DFT results

Crystal; Space group; Theory; Result
tetragonal ZnGaBS4; I-4, no. 82; r²SCANh; "theoretical minimum direct band gap 3.83 eV; calculated density 3.48 g cm⁻³; formation energy with respect to competing phases 12 meV atom⁻¹"
cubic RaBaHf2O6; Fm-3m, no. 225; HSE06 hybrid DFT; "theoretical minimum direct band gap 5.20 eV; calculated density 9.18 g cm⁻³; formation energy with respect to competing phases 1 meV atom⁻¹"
monoclinic Ti5Sn2Se12; C2/m, no. 12; HSE06 hybrid DFT; theoretical minimum direct band gap 0.44 eV
orthorhombic SrLuCuTe3; Pnma, no. 62; HSE06 hybrid DFT; "theoretical minimum direct band gap 1.33 eV; calculated density 6.49 g cm⁻³; formation energy with respect to competing phases -13 meV atom⁻¹"
monoclinic YHfO3F; P21/c, no. 14; r²SCANh; "theoretical minimum direct band gap 5.88 eV; theoretical band gap including spin-orbit coupling 5.88 eV; calculated density 7.27 g cm⁻³; formation energy with respect to competing phases 35 meV atom⁻¹"
monoclinic LiAl(OH)4; P21, no. 4; r²SCAN+rVV10; theoretical minimum direct band gap 5.87 eV
Na4TlF5; R-3m; HSE06 hybrid DFT; theoretical minimum direct band gap 3.02 eV
triclinic TlHf2TaO8; P1, no. 1; HSE06 hybrid DFT; theoretical minimum direct band gap 4.24 eV
CsAsO3; C2221; HSE06 hybrid DFT; theoretical minimum direct band gap 5.61 eV
RbLiLu2Te4; R-3m; HSE06 hybrid DFT; theoretical minimum direct band gap 2.97 eV
LiAu2Cl3; C2221; HSE06 hybrid DFT; "theoretical minimum direct band gap 3.35 eV; calculated density 5.14 g cm⁻³"
BaCuVS4; Ama2; DFT (PBE); theoretical minimum direct band gap 1.25 eV